Task: estimate the r2SCAN meta-GGA result for a Si vacancy with added H near the interface of nitrided SiO2 on 4H-SiC(11-20) (distance 2.2 Å from interface 1 into 4H-SiC) (remark: one site in one model; the defect moves or rebonds away from this site; includes a wider rearrangement of the stack; the passivant doesn't stay bonded at the defect; its depth differs with its charge; not checked against measurements).
Answer: H binding energy at fixed charge state q = +1 (free-atom reference, positive = bound) 2.26 eV

Task: estimate the HISS result for a Si dangling bond (backed by three O) with added H near the interface of SiO2 on Si0.75Ge0.25(001) strained to Si (d<sub>int</sub> = 3.6 Å (in a-SiO<sub>2</sub>, from interface #2)) (remark: one site in one model; a lower structure may be missing; the same calculation in HSE06 missed its lab check).
Answer: H binding energy at fixed charge state q = 0 (free-atom reference, positive = bound) 4.30 eV, H binding energy E<sub>b</sub> (free-atom reference, E<sub>F</sub> at the Si<sub>0.75</sub>Ge<sub>0.25</sub> VBM, positive = bound) 4.30 eV, H binding energy E<sub>b</sub> (free-atom reference, positive if bound, E<sub>F</sub> at Si<sub>0.75</sub>Ge<sub>0.25</sub> midgap) 4.30 eV and H binding energy relative to the gas-phase atom (positive when bound, electron chemical potential at the Si<sub>0.75</sub>Ge<sub>0.25</sub> CBM) 4.30 eV